With r2SCAN+rVV10, we obtain for orthorhombic ThSrS3 (Pnma) an electron DOS mass m_de of 1.2 m_e, an effective density of states in the conduction band at 300 K of 3.1e+19 cm^-3, an energy difference between the first and second conduction bands of 0.11 eV, an effective mass of a hole (m*_h) of 1.1 m_e, a valence-band density-of-states effective mass of 1.1 m_e and a 300 K effective density of valence-band states N_V of 2.8e+19 cm^-3.
With r2SCAN+U, we obtain for hexagonal Mn4SiO7 (P6_3) an electron DOS mass m_de of 21 m_e, an effective density of states in the conduction band at 300 K of 2.4e+21 cm^-3, a separation between the lowest conduction band and the next one of the same spin of 0.00 eV, an effective mass of a hole (m*_h) of 6.7 m_e, a valence-band density-of-states effective mass of 14 m_e and a 300 K effective density of valence-band states N_V of 1.3e+21 cm^-3.
Calculations on rhombohedral TaCuO3 (R-3) with r2SCAN yield an electron DOS mass m_de of 9.0 m_e, an effective density of states in the conduction band at 300 K of 6.8e+20 cm^-3, an energy difference between the first and second conduction bands of 0.15 eV, an effective mass of a hole (m*_h) of 9.9 m_e, a valence-band density-of-states effective mass of 22 m_e and a 300 K effective density of valence-band states N_V of 2.5e+21 cm^-3.
With r2SCAN+rVV10, we obtain for monoclinic NpSrK2Te4 (P2/m) an electron DOS mass m_de of 7.0 m_e, an effective density of states in the conduction band at 300 K of 4.6e+20 cm^-3, a separation between the lowest conduction band and the next one of the same spin of 0.00 eV, an effective mass of a hole (m*_h) of 1.1 m_e, a valence-band density-of-states effective mass of 1.9 m_e and a 300 K effective density of valence-band states N_V of 6.4e+19 cm^-3.
With r2SCAN, we obtain for hexagonal CdO (P6_3mc) an electron DOS mass m_de of 0.045 m_e, an effective density of states in the conduction band at 300 K of 2.4e+17 cm^-3, an energy difference between the first and second conduction bands of 2.14 eV, an effective mass of a hole (m*_h) of 2.0 m_e, a valence-band density-of-states effective mass of 3.0 m_e and a 300 K effective density of valence-band states N_V of 1.3e+20 cm^-3.
Calculations on triclinic Na3VS3O12 (P-1) with r2SCAN+U yield an electron DOS mass m_de of 14 m_e, an effective density of states in the conduction band at 300 K of 1.4e+21 cm^-3, a separation between the lowest conduction band and the next one of the same spin of 0.41 eV, an energy of the opposite-spin conduction band minimum above the CBM of 1.26 eV, an effective mass of a hole (m*_h) of 14 m_e and a valence-band density-of-states effective mass of 9.2 m_e.
With r2SCAN+U, we obtain for orthorhombic Li4VB2O6 (Pnnm) an electron DOS mass m_de of 0.65 m_e, an effective density of states in the conduction band at 300 K of 1.3e+19 cm^-3, a separation between the lowest conduction band and the next one of the same spin of 0.32 eV, a valence-band density-of-states effective mass of 31 m_e, a 300 K effective density of valence-band states N_V of 4.3e+21 cm^-3 and a spacing between the uppermost valence band and the next one of like spin of 0.00 eV.
Calculations on orthorhombic Th2AcLiN4 (Cmcm) with r2SCAN yield an electron DOS mass m_de of 0.68 m_e, an effective density of states in the conduction band at 300 K of 1.4e+19 cm^-3, an energy difference between the first and second conduction bands of 0.38 eV, an effective mass of a hole (m*_h) of 0.86 m_e, a valence-band density-of-states effective mass of 1.7 m_e and a 300 K effective density of valence-band states N_V of 5.6e+19 cm^-3.